{"compound": "In4RhNiEu2", "space_group": "No. 38", "method": "DFT-r2SCAN", "product of resistivity and electron mean free path along the least favourable axis [×10⁻¹⁶ Ω m²]": 21.2, "charge-current spin polarization Pj [%]": -31}
{"compound": "Ga2Ni4ZrY", "space_group": "No. 187", "method": "DFT-r2SCAN", "product of resistivity and electron mean free path along the least favourable axis [×10⁻¹⁶ Ω m²]": 19.4}
{"compound": "Co4MgScB4", "space_group": "No. 123", "method": "DFT-r2SCAN", "product of resistivity and electron mean free path along the least favourable axis [×10⁻¹⁶ Ω m²]": 14.0}
{"compound": "SnSr2Sb2", "space_group": "No. 127", "method": "r2SCAN+rVV10", "product of resistivity and electron mean free path along the least favourable axis [×10⁻¹⁶ Ω m²]": 26.6}
{"compound": "ZnAuPtMn", "space_group": "No. 99", "method": "DFT-r2SCAN", "product of resistivity and electron mean free path along the least favourable axis [×10⁻¹⁶ Ω m²]": 21.4}
{"compound": "GaPt", "space_group": "No. 62", "method": "DFT-r2SCAN", "product of resistivity and electron mean free path along the least favourable axis [×10⁻¹⁶ Ω m²]": 30.6}
{"compound": "Ca2Mg3Rh2", "space_group": "C2/m", "method": "DFT-r2SCAN", "product of resistivity and electron mean free path along the least favourable axis [×10⁻¹⁶ Ω m²]": 20.3}
{"compound": "Ni3Sc2Si4", "space_group": "No. 64", "method": "DFT-r2SCAN", "product of resistivity and electron mean free path along the least favourable axis [×10⁻¹⁶ Ω m²]": 22.5}
{"compound": "W2TaSe4S2", "space_group": "No. 160", "method": "r2SCAN+rVV10", "product of resistivity and electron mean free path along the least favourable axis [×10⁻¹⁶ Ω m²]": 887, "charge-current spin polarization Pj [%]": 7}
{"compound": "Ti2NbSi", "space_group": "Cmcm", "method": "DFT-r2SCAN", "product of resistivity and electron mean free path along the least favourable axis [×10⁻¹⁶ Ω m²]": 23.8}
{"compound": "IrRh6Ni", "space_group": "No. 12", "method": "DFT-r2SCAN", "product of resistivity and electron mean free path along the least favourable axis [×10⁻¹⁶ Ω m²]": 8.74}
{"compound": "Fe2SrBaO6", "space_group": "No. 123", "method": "r2SCAN+U", "product of resistivity and electron mean free path along the least favourable axis [×10⁻¹⁶ Ω m²]": 31.2, "charge-current spin polarization Pj [%]": 100}
{"compound": "Ga2Zn2Au4Sc3", "space_group": "No. 164", "method": "DFT-r2SCAN", "product of resistivity and electron mean free path along the least favourable axis [×10⁻¹⁶ Ω m²]": 19.7}
{"compound": "Sr2Ni5Cu5", "space_group": "Pmmm", "method": "DFT-r2SCAN", "product of resistivity and electron mean free path along the least favourable axis [×10⁻¹⁶ Ω m²]": 27.9}
{"compound": "SnAsSe3", "space_group": "No. 186", "method": "r2SCAN+rVV10", "product of resistivity and electron mean free path along the least favourable axis [×10⁻¹⁶ Ω m²]": 28.5}
{"compound": "Fe2Zr4Hf3", "space_group": "No. 2", "method": "DFT-r2SCAN", "product of resistivity and electron mean free path along the least favourable axis [×10⁻¹⁶ Ω m²]": 30.2}
{"compound": "Pt4Fe", "space_group": "No. 87", "method": "DFT-r2SCAN", "product of resistivity and electron mean free path along the least favourable axis [×10⁻¹⁶ Ω m²]": 10.3, "charge-current spin polarization Pj [%]": 14}
{"compound": "Rh3Gd5", "space_group": "No. 193", "method": "DFT-r2SCAN", "product of resistivity and electron mean free path along the least favourable axis [×10⁻¹⁶ Ω m²]": 39.8, "charge-current spin polarization Pj [%]": 6}
{"compound": "PdAuZn4", "space_group": "C2/m", "method": "DFT-r2SCAN", "product of resistivity and electron mean free path along the least favourable axis [×10⁻¹⁶ Ω m²]": 9.98}
{"compound": "AlFe8Y3", "space_group": "No. 160", "method": "DFT-r2SCAN", "product of resistivity and electron mean free path along the least favourable axis [×10⁻¹⁶ Ω m²]": 73.6}
{"compound": "Au4ScY3", "space_group": "No. 123", "method": "DFT-r2SCAN", "product of resistivity and electron mean free path along the least favourable axis [×10⁻¹⁶ Ω m²]": 16.0}
{"compound": "Zr2InS", "space_group": "R3m", "method": "DFT-r2SCAN", "product of resistivity and electron mean free path along the least favourable axis [×10⁻¹⁶ Ω m²]": 43.5}
{"compound": "In3ZnY4", "space_group": "No. 123", "method": "DFT-r2SCAN", "product of resistivity and electron mean free path along the least favourable axis [×10⁻¹⁶ Ω m²]": 33.8}
{"compound": "Zr2Hf3YN6", "space_group": "No. 12", "method": "DFT-r2SCAN", "product of resistivity and electron mean free path along the least favourable axis [×10⁻¹⁶ Ω m²]": 19.6}
{"compound": "Hf2As", "space_group": "No. 62", "method": "DFT-r2SCAN", "product of resistivity and electron mean free path along the least favourable axis [×10⁻¹⁶ Ω m²]": 38.4}
{"compound": "Sc3Sb2", "space_group": "No. 62", "method": "DFT-r2SCAN", "product of resistivity and electron mean free path along the least favourable axis [×10⁻¹⁶ Ω m²]": 49.5, "charge-current spin polarization Pj [%]": 33}
{"compound": "LaBa2B18", "space_group": "No. 123", "method": "DFT-r2SCAN", "product of resistivity and electron mean free path along the least favourable axis [×10⁻¹⁶ Ω m²]": 81.1}
{"compound": "Sn3InBa2", "space_group": "No. 8", "method": "DFT-r2SCAN", "product of resistivity and electron mean free path along the least favourable axis [×10⁻¹⁶ Ω m²]": 37.5}
{"compound": "Pd2Sr3", "space_group": "No. 127", "method": "DFT-r2SCAN", "product of resistivity and electron mean free path along the least favourable axis [×10⁻¹⁶ Ω m²]": 79.8}
{"compound": "PtRhHf2", "space_group": "No. 63", "method": "DFT-r2SCAN", "product of resistivity and electron mean free path along the least favourable axis [×10⁻¹⁶ Ω m²]": 79.6}
{"compound": "Pd3Ca2P3", "space_group": "No. 71", "method": "DFT-r2SCAN", "product of resistivity and electron mean free path along the least favourable axis [×10⁻¹⁶ Ω m²]": 74.1}
{"compound": "Pd5Ba2Ge4", "space_group": "No. 64", "method": "DFT-r2SCAN", "product of resistivity and electron mean free path along the least favourable axis [×10⁻¹⁶ Ω m²]": 49.0}